Computed values

RbPbBiBr6 (space group P-31c) | r²SCAN+rVV10 shifted to the HSE06 gap | onset of direct absorption at 1 per μm 4.06 eV | calculated onset above band gap 0.21 eV | onset of direct absorption at 10 per μm 4.38 eV | direct absorption at 589 nm 0.00 per μm | efficiency of an ideal solar cell 0.5 μm thick by direct absorption 0.0 %
C4H16Cl6N2Sn (space group Pnnm) | r²SCAN+rVV10 shifted to the HSE06 gap | onset of direct absorption at 1 per μm 4.72 eV | calculated onset above band gap 0.45 eV | onset of direct absorption at 10 per μm 5.19 eV | direct absorption at 589 nm 0.00 per μm | efficiency of an ideal solar cell 0.5 μm thick by direct absorption 0.0 %
Ba3Mn2ZrO9 (space group P6_3/mmc, hexagonal) | r²SCAN+U shifted to the HSE06 gap | onset of direct absorption at 1 per μm 4.06 eV | calculated onset above band gap 0.16 eV | onset of direct absorption at 10 per μm 4.18 eV | direct absorption at 589 nm 0.00 per μm | efficiency of an ideal solar cell 0.5 μm thick by direct absorption 0.0 %
LiTl2MoCl6 (space group R-3m, rhombohedral) | r²SCAN+U+rVV10 shifted to the HSE06 gap | onset of direct absorption at 1 per μm 3.77 eV | calculated onset above band gap 0.36 eV | onset of direct absorption at 10 per μm 4.72 eV | direct absorption at 589 nm 0.00 per μm | efficiency of an ideal solar cell 0.5 μm thick by direct absorption 0.3 %
ordered RbBr0.5Cl0.5 (space group R-3m, rhombohedral) | r²SCAN+rVV10 shifted to the HSE06 gap | onset of direct absorption at 1 per μm 5.74 eV | calculated onset above band gap 0.03 eV | onset of direct absorption at 10 per μm 6.69 eV | direct absorption at 589 nm 0.00 per μm | efficiency of an ideal solar cell 0.5 μm thick by direct absorption 0.0 %
Rb3CaPb2Cl9 (space group P-3m1, trigonal) | r²SCAN+rVV10 shifted to the HSE06 gap | onset of direct absorption at 1 per μm 4.31 eV | calculated onset above band gap 0.09 eV | onset of direct absorption at 10 per μm 4.53 eV | direct absorption at 589 nm 0.00 per μm | efficiency of an ideal solar cell 0.5 μm thick by direct absorption 0.0 %
Rb2ZnSnSe4 (space group I-42m, tetragonal) | r²SCAN+rVV10 shifted to the HSE06 gap | onset of direct absorption at 1 per μm 2.83 eV | calculated onset above band gap 0.07 eV | onset of direct absorption at 10 per μm 3.20 eV | direct absorption at 589 nm 0.00 per μm | efficiency of an ideal solar cell 0.5 μm thick by direct absorption 6.4 %
K2GeVF6 (space group P-1) | r²SCAN+U shifted to the HSE06 gap | onset of direct absorption at 1 per μm 3.65 eV | calculated onset above band gap 0.16 eV | onset of direct absorption at 10 per μm 6.16 eV | direct absorption at 589 nm 0.00 per μm | efficiency of an ideal solar cell 0.5 μm thick by direct absorption 0.7 %
C12H12F5NO4Ti (space group P-1) | r²SCAN+rVV10 shifted to the HSE06 gap | onset of direct absorption at 1 per μm 4.19 eV | calculated onset above band gap 0.07 eV | onset of direct absorption at 10 per μm 4.53 eV | direct absorption at 589 nm 0.00 per μm | efficiency of an ideal solar cell 0.5 μm thick by direct absorption 0.0 %
ordered BeBr0.5Cl1.5 (space group Cm, monoclinic) | r²SCAN+rVV10 shifted to the HSE06 gap | onset of direct absorption at 1 per μm 7.65 eV | calculated onset above band gap 0.31 eV | onset of direct absorption at 10 per μm 8.09 eV | direct absorption at 589 nm 0.00 per μm | efficiency of an ideal solar cell 0.5 μm thick by direct absorption 0.0 %
Cs2ZrO3 (space group Cmcm) | r²SCAN shifted to the HSE06 gap | onset of direct absorption at 1 per μm 5.54 eV | calculated onset above band gap 0.14 eV | onset of direct absorption at 10 per μm 6.15 eV | direct absorption at 589 nm 0.00 per μm | efficiency of an ideal solar cell 0.5 μm thick by direct absorption 0.0 %
NaPa(AsO4)2 (space group I-4m2, tetragonal) | r²SCAN shifted to the HSE06 gap | onset of direct absorption at 1 per μm 4.74 eV | calculated onset above band gap 0.08 eV | onset of direct absorption at 10 per μm 4.80 eV | direct absorption at 589 nm 0.00 per μm | efficiency of an ideal solar cell 0.5 μm thick by direct absorption 0.0 %
Gd5As2O10F (space group P1, triclinic) | r²SCAN shifted to the HSE06 gap | onset of direct absorption at 1 per μm 5.06 eV | calculated onset above band gap 0.06 eV | onset of direct absorption at 10 per μm 5.16 eV | direct absorption at 589 nm 0.00 per μm | efficiency of an ideal solar cell 0.5 μm thick by direct absorption 0.0 %
Ba2Bi2Si4O13 (space group C2/c, monoclinic) | r²SCAN shifted to the HSE06 gap+SOC | onset of direct absorption at 1 per μm 4.75 eV | calculated onset above band gap 0.07 eV | onset of direct absorption at 10 per μm 4.81 eV | direct absorption at 589 nm 0.00 per μm | efficiency of an ideal solar cell 0.5 μm thick by direct absorption 0.0 %
NaAlSn2F8 (space group P-1, triclinic) | r²SCAN shifted to the HSE06 gap | onset of direct absorption at 1 per μm 5.43 eV | calculated onset above band gap 0.06 eV | onset of direct absorption at 10 per μm 5.52 eV | direct absorption at 589 nm 0.00 per μm | efficiency of an ideal solar cell 0.5 μm thick by direct absorption 0.0 %
K2UMoO6(IO3)2 (space group P2_1/c, monoclinic) | r²SCAN shifted to the HSE06 gap | onset of direct absorption at 1 per μm 4.03 eV | calculated onset above band gap 0.16 eV | onset of direct absorption at 10 per μm 4.36 eV | direct absorption at 589 nm 0.00 per μm | efficiency of an ideal solar cell 0.5 μm thick by direct absorption 0.0 %
MgAl6O10 (space group Cm) | r²SCAN shifted to the HSE06 gap | onset of direct absorption at 1 per μm 6.56 eV | calculated onset above band gap 1.03 eV | onset of direct absorption at 10 per μm 7.97 eV | direct absorption at 589 nm 0.00 per μm | efficiency of an ideal solar cell 0.5 μm thick by direct absorption 0.0 %
LiY(CN2)2 (space group Pbcn) | r²SCAN shifted to the HSE06 gap | onset of direct absorption at 1 per μm 5.05 eV | calculated onset above band gap 0.19 eV | onset of direct absorption at 10 per μm 5.28 eV | direct absorption at 589 nm 0.00 per μm | efficiency of an ideal solar cell 0.5 μm thick by direct absorption 0.0 %
MgGa2S4 (space group I-4, tetragonal) | r²SCAN shifted to the HSE06 gap | onset of direct absorption at 1 per μm 3.97 eV | calculated onset above band gap 0.06 eV | onset of direct absorption at 10 per μm 4.59 eV | direct absorption at 589 nm 0.00 per μm | efficiency of an ideal solar cell 0.5 μm thick by direct absorption 0.0 %
CsPb2F5 (space group I4/mmm) | r²SCAN+rVV10 shifted to the HSE06 gap | onset of direct absorption at 1 per μm 4.77 eV | calculated onset above band gap 0.00 eV | onset of direct absorption at 10 per μm 5.12 eV | direct absorption at 589 nm 0.00 per μm | efficiency of an ideal solar cell 0.5 μm thick by direct absorption 0.0 %
BaCuCm2O5 (space group P4/mbm, tetragonal) | r²SCAN shifted to the HSE06 gap | onset of direct absorption at 1 per μm 3.77 eV | calculated onset above band gap 0.40 eV | onset of direct absorption at 10 per μm 4.03 eV | direct absorption at 589 nm 0.00 per μm | efficiency of an ideal solar cell 0.5 μm thick by direct absorption 0.4 %
Cs2RbYF6 (space group P-1, triclinic) | r²SCAN shifted to the HSE06 gap | onset of direct absorption at 1 per μm 8.65 eV | calculated onset above band gap 0.20 eV | onset of direct absorption at 10 per μm 9.66 eV | direct absorption at 589 nm 0.00 per μm | efficiency of an ideal solar cell 0.5 μm thick by direct absorption 0.0 %
C5H11NO2 (space group Pnma) | r²SCAN+rVV10 shifted to the HSE06 gap | onset of direct absorption at 1 per μm 7.19 eV | calculated onset above band gap 0.51 eV | onset of direct absorption at 10 per μm 7.41 eV | direct absorption at 589 nm 0.00 per μm | efficiency of an ideal solar cell 0.5 μm thick by direct absorption 0.0 %
Na4Ac3SbS8 (space group R-3m, rhombohedral) | r²SCAN+rVV10 shifted to the HSE06 gap | onset of direct absorption at 1 per μm 2.91 eV | calculated onset above band gap 0.35 eV | onset of direct absorption at 10 per μm 3.04 eV | direct absorption at 589 nm 0.00 per μm | efficiency of an ideal solar cell 0.5 μm thick by direct absorption 4.9 %